First-principles data

GGA-PBEsol run on VPt3Zn2 (space group P4/mmm) finished: lowest q = 0 optical phonon frequency ν_opt (minus sign if imaginary) = 56.87 cm⁻¹
PET-OMat-S (machine-learned potential) run on Y4AsP2Se (space group P2/m), -1.5% biaxial strain in the (001) plane finished: lowest q = 0 optical phonon frequency ν_opt (minus sign if imaginary) = 98.60 cm⁻¹
PET-OMat-S+D3(BJ) (machine-learned potential) run on C6N4 (tetracyanoethylene) (space group P21/c), pressure: 2 GPa finished: lowest q = 0 optical phonon frequency ν_opt (minus sign if imaginary) = 77.55 cm⁻¹
GGA-PBEsol run on KNaMg2As2 (space group P4mm) finished: lowest q = 0 optical phonon frequency ν_opt (minus sign if imaginary) = 86.52 cm⁻¹
PET-OMAD-S (machine-learned potential) run on SnGeS4 (space group I-4), +4.5% biaxial strain in the (100) plane finished: lowest q = 0 optical phonon frequency ν_opt (minus sign if imaginary) = 64.65 cm⁻¹
HISS run on HfAgZnIn (space group P4mm) finished: lowest q = 0 optical phonon frequency ν_opt (minus sign if imaginary) = 81.50 cm⁻¹
r²SCAN run on ZrIr2Ni (space group P4/mmm) finished: lowest q = 0 optical phonon frequency ν_opt (minus sign if imaginary) = 134.6 cm⁻¹, phonon resistivity ρ_ph perpendicular to c at T = 300 K = 11.67 μΩ·cm, phonon-induced electrical resistivity in the c direction at 300 K = 15.17 μΩ·cm, λ_e-ph = 0.310, electronic MFP λ_e (T = 300 K) = 8.998 nm
MACE-MPA-0 (machine-learned potential) run on fluorite-type CoSi2 (space group Fm-3m) finished: lowest q = 0 optical phonon frequency ν_opt (minus sign if imaginary) = 314.4 cm⁻¹